DFT results

LAK on r²SCAN geometries predicts that an O atom (bonded to 4 In at 2.16 to 2.28 Å) in amorphous InGaZnO4 of low density (5.24 g/cm³) (defect-free, quenched sample 8) (remark: such values missed their lab check; a learned potential made the glass) has a ¹⁷O quadrupolar coupling constant C_Q of 1.63 MHz.
LAK on r²SCAN geometries predicts that an O atom (bonded to 3 In; to 4 In without the defect; 2.80 Å from the defect) at an O vacancy (charge +2; the missing O was bonded to 2 In, 1 Ga and 1 Zn; nearest metals Ga at 2.1 Å, In at 2.4 Å, In at 2.5 Å, Zn at 2.7 Å and In at 3.0 Å) in amorphous oxide with a metal composition of In:Ga:Zn = 4:2:3 (remark: such values missed their lab check; a learned potential made the glass) has a ¹⁷O quadrupolar coupling constant C_Q of 4.53 MHz.
r2SCAN predicts that an O atom (bonded to 3 Ga; 3.98 Å from the defect) at an O vacancy (charge 0; the missing O was bonded to 1 In and 1 Ga; nearest metals Ga at 1.6 Å, In at 1.7 Å, Ga at 2.8 Å, Zn at 3.0 Å and Ga at 3.7 Å) in amorphous In-Ga-Zn oxide (In:Ga:Zn = 1:4:1) (remark: such values missed their lab check; a learned potential made the glass) has a ¹⁷O quadrupolar coupling constant C_Q of 5.29 MHz and a η (EFG) of 0.23.
r2SCAN gives an O atom (bonded to 1 In and 2 Zn; 3.23 Å from the defect) at interstitial H (charge -1; as a hydroxyl; nearest metals Zn at 2.4 Å, Zn at 2.5 Å, In at 2.8 Å, In at 2.9 Å and In at 2.9 Å) in amorphous In-Ga-Zn oxide (In:Ga:Zn = 2:2:1) (remark: such values missed their lab check; a learned potential made the glass; metals trap two of the electrons, and in HSE06 such forms are almost never as stable as charge +1; includes a lasting rearrangement of the glass) a ¹⁷O quadrupolar coupling constant C_Q of 4.91 MHz and a η (EFG) of 0.70.
r2SCAN predicts that an O atom (bonded to 3 In and 1 Zn; 3.56 Å from the defect) at interstitial H (charge -1; as H on metal; nearest metals In at 1.8 Å, Zn at 1.8 Å, In at 2.8 Å, Zn at 2.8 Å and Zn at 3.0 Å) in amorphous oxide with a metal composition of In:Ga:Zn = 3:1:2 (remark: such values missed their lab check; a learned potential made the glass; usually not the lowest form at this charge; includes a lasting rearrangement of the glass) has a ¹⁷O quadrupolar coupling constant C_Q of 2.10 MHz and a η (EFG) of 0.75.
HSE06 on r²SCAN geometries predicts that an O atom (bonded to 4 In at 2.10 to 2.24 Å) in amorphous oxide with a metal composition of In:Ga:Zn = 4:1:1 (defect-free, quenched sample 2) (remark: such values missed their lab check; a learned potential made the glass) has a ¹⁷O quadrupolar coupling constant C_Q of -2.04 MHz.
HSE06 on r²SCAN geometries predicts that an O atom (bonded to 2 Ga and 1 Zn at 1.84 to 1.95 Å) (the higher in coupling of 2 such) in amorphous gallium-zinc oxide (1:1 Ga:Zn) (defect-free, quenched sample 2) (remark: such values missed their lab check; a learned potential made the glass) has a ¹⁷O quadrupolar coupling constant C_Q of 6.04 MHz.
LAK on r²SCAN geometries gives an O atom (bonded to 1 Ga and 2 Zn; to 1 Ga and 3 Zn without the defect; 3.21 Å from the defect) at an O vacancy holding one H (charge -1; as H on metal; the missing O was bonded to 4 Zn; nearest metals Zn at 1.9 Å, Zn at 2.1 Å, Zn at 2.1 Å, Zn at 2.8 Å and Zn at 3.0 Å) in amorphous In-Ga-Zn oxide (In:Ga:Zn = 1:1:4) (remark: such values missed their lab check; a learned potential made the glass; it may ionize in a larger cell; metals trap two of the electrons, and in HSE06 such forms are almost never as stable as charge +1) a ¹⁷O quadrupolar coupling constant C_Q of 3.92 MHz.
r²SCAN with semicore states gives an O atom (bonded to 1 Ga and 2 Zn at 1.80 to 1.91 Å) in amorphous oxide with a metal composition of In:Ga:Zn = 1:3:6 (defect-free, quenched sample 3) (remark: such values missed their lab check; a learned potential made the glass) a ¹⁷O quadrupolar coupling constant C_Q of 3.83 MHz.
r2SCAN gives an O atom (bonded to 2 Ga and 1 Zn; to 3 Ga and 1 Zn without the defect; 3.15 Å from the defect) at an O vacancy (charge 0; the missing O was bonded to 2 In, 1 Ga and 1 Zn; nearest metals In at 1.8 Å, In at 1.9 Å, Ga at 2.2 Å, Zn at 2.5 Å and Ga at 3.6 Å) in amorphous oxide with a metal composition of In:Ga:Zn = 1:3:2 (remark: such values missed their lab check; a learned potential made the glass) a ¹⁷O quadrupolar coupling constant C_Q of -4.12 MHz and a η (EFG) of 0.62.
r2SCAN predicts that an O atom (bonded to 2 In and 1 Zn; 3.47 Å from the defect) at an O vacancy holding one H (charge -1; as H on metal; the missing O was bonded to 1 In, 1 Ga and 2 Zn; nearest metals In at 1.8 Å, Zn at 2.0 Å, Zn at 2.3 Å, Ga at 2.7 Å and Ga at 3.5 Å) in amorphous oxide with a metal composition of In:Ga:Zn = 2:1:1 (remark: such values missed their lab check; a learned potential made the glass; it may ionize in a larger cell; metals trap two of the electrons, and in HSE06 such forms are almost never as stable as charge +1) has a ¹⁷O quadrupolar coupling constant C_Q of 4.43 MHz and a η (EFG) of 0.11.
LAK on r²SCAN geometries gives an O atom (bonded to 1 In and 2 Ga; 2.81 Å from the defect) at interstitial H (charge -1; as H on metal; nearest metals Ga at 1.6 Å, In at 2.5 Å, Ga at 3.0 Å, Ga at 3.2 Å and Ga at 3.5 Å) in amorphous In-Ga oxide (In:Ga = 1:5) (remark: such values missed their lab check; a learned potential made the glass; usually not the lowest form at this charge) a ¹⁷O quadrupolar coupling constant C_Q of 5.77 MHz.
HSE06 on r²SCAN geometries predicts that an O atom (bonded to 3 In; 3.23 Å from the defect) at an O vacancy holding one H (charge -1; as H on metal; the missing O was bonded to 3 In and 1 Ga; nearest metals In at 1.7 Å, Ga at 2.2 Å, In at 2.2 Å, Ga at 2.5 Å and Ga at 3.5 Å) in amorphous indium-gallium oxide (2:1 In:Ga) (remark: such values missed their lab check; a learned potential made the glass; metals trap two of the electrons, and in HSE06 such forms are almost never as stable as charge +1) has a ¹⁷O quadrupolar coupling constant C_Q of 5.33 MHz.
LAK on r²SCAN geometries predicts that an O atom (bonded to 1 In, 2 Ga and 1 Zn; 3.14 Å from the defect) at an O vacancy holding one H (charge -1; as H on metal; the missing O was bonded to 1 In and 2 Zn; nearest metals Zn at 1.6 Å, Zn at 1.9 Å, In at 2.0 Å, Zn at 3.0 Å and Zn at 3.1 Å) in amorphous oxide with a metal composition of In:Ga:Zn = 1:1:2 (remark: such values missed their lab check; a learned potential made the glass; it may ionize in a larger cell; metals trap two of the electrons, and in HSE06 such forms are almost never as stable as charge +1) has a ¹⁷O quadrupolar coupling constant C_Q of 3.12 MHz.
HSE06 on r²SCAN geometries gives an O atom (bonded to 4 In at 2.06 to 2.32 Å) in amorphous indium-gallium oxide (3:1 In:Ga) (defect-free, quenched sample 2) (remark: such values missed their lab check; a learned potential made the glass) a ¹⁷O quadrupolar coupling constant C_Q of 1.76 MHz.
LAK on r²SCAN geometries predicts that an O atom (neighbours Ga at 1.80 Å (which has 4 O), Ga at 1.83 Å (4 O), In at 2.22 Å (4 O); 3.0 Å from the defect) at an O vacancy (charge 0; the missing O was bonded to 1 In and 3 Ga; nearest metals In at 1.8 Å, Ga at 1.9 Å, Ga at 2.3 Å, Ga at 2.3 Å and Ga at 3.2 Å) in amorphous indium-gallium oxide (1:2 In:Ga) (remark: such values missed their lab check; a learned potential made the glass) has a ¹⁷O quadrupolar coupling constant C_Q of 4.53 MHz and a η (EFG) of 0.42.
HSE06 on r²SCAN geometries predicts that an O atom (of a hydroxyl; neighbours In at 2.09 Å (which has 5 O), In at 2.17 Å (6 O); H at 0.980 Å; 0.98 Å from the defect) at interstitial H (charge +1; as a hydroxyl; nearest metals Zn at 2.3 Å, In at 2.6 Å, In at 2.8 Å, In at 2.9 Å and Zn at 3.2 Å) in amorphous In-Zn oxide (In:Zn = 1:2) (remark: such values missed their lab check; a learned potential made the glass; the sign means little, as η is near 1) has a ¹⁷O quadrupolar coupling constant C_Q of 6.50 MHz and a η (EFG) of 0.73.
r2SCAN gives an O atom (bonded to 2 In and 2 Zn at 1.94 to 2.14 Å) in amorphous oxide with a metal composition of In:Ga:Zn = 5:1:3 (defect-free, quenched sample 3) (remark: such values missed their lab check; a learned potential made the glass) a ¹⁷O quadrupolar coupling constant C_Q of 2.15 MHz and a η (EFG) of 0.42.
LAK on r²SCAN geometries predicts that an O atom (bonded to 1 In and 3 Zn; 3.11 Å from the defect) at interstitial H (charge -1; as H on metal; nearest metals Zn at 1.6 Å, Zn at 1.7 Å, In at 2.7 Å, Zn at 2.7 Å and In at 2.8 Å) in amorphous In-Zn oxide (In:Zn = 1:3) (remark: such values missed their lab check; a learned potential made the glass; usually not the lowest form at this charge; the sign means little, as η is near 1) has a ¹⁷O quadrupolar coupling constant C_Q of 2.89 MHz.
r2SCAN predicts that an O atom (bonded to 3 Zn; 2.79 Å from the defect) at an O vacancy (charge 0; the missing O was bonded to 1 Ga and 2 Zn; nearest metals Zn at 1.3 Å, Ga at 1.8 Å, Zn at 2.8 Å, Ga at 3.0 Å and Zn at 3.1 Å) in amorphous gallium-zinc oxide (2:1 Ga:Zn) (remark: such values missed their lab check; a learned potential made the glass; includes a lasting rearrangement of the glass) has a ¹⁷O quadrupolar coupling constant C_Q of 4.46 MHz and a η (EFG) of 0.84.
r²SCAN with semicore states gives an O atom (bonded to 3 Ga at 1.88 to 1.96 Å) in amorphous form of Ga2O3 (defect-free, quenched sample 3) (remark: such values missed their lab check; a learned potential made the glass) a ¹⁷O quadrupolar coupling constant C_Q of 6.11 MHz.
HSE06 on r²SCAN geometries gives an O atom (bonded to 3 In and 1 Zn; 3.28 Å from the defect) at interstitial H (charge +1; as a hydroxyl; nearest metals In at 2.5 Å, In at 2.6 Å, In at 2.7 Å, In at 2.9 Å and In at 3.1 Å) in amorphous oxide with a metal composition of In:Ga:Zn = 10:1:1 (remark: such values missed their lab check; a learned potential made the glass; includes a lasting rearrangement of the glass) a ¹⁷O quadrupolar coupling constant C_Q of 3.30 MHz.
HSE06 on r²SCAN geometries predicts that an O atom (neighbours Zn at 1.90 Å (which has 3 O), Zn at 1.90 Å (4 O), In at 2.06 Å (6 O); 3.2 Å from the defect) at an O vacancy holding one H (charge -1; as H on metal; the missing O was bonded to 1 In, 1 Ga and 1 Zn; nearest metals In at 1.7 Å, In at 2.0 Å, In at 2.3 Å, Zn at 2.3 Å and Zn at 3.7 Å) in amorphous oxide with a metal composition of In:Ga:Zn = 5:1:6 (remark: such values missed their lab check; a learned potential made the glass; the structure isn't a minimum in HSE06; metals trap two of the electrons, and in HSE06 such forms are almost never as stable as charge +1) has a ¹⁷O quadrupolar coupling constant C_Q of 4.58 MHz and a η (EFG) of 0.55.
LAK on r²SCAN geometries gives an O atom (bonded to 2 Ga and 2 Zn at 1.87 to 2.21 Å) in amorphous gallium-zinc oxide (1:2 Ga:Zn) (defect-free, quenched sample 2) (remark: such values missed their lab check; a learned potential made the glass) a ¹⁷O quadrupolar coupling constant C_Q of 1.42 MHz.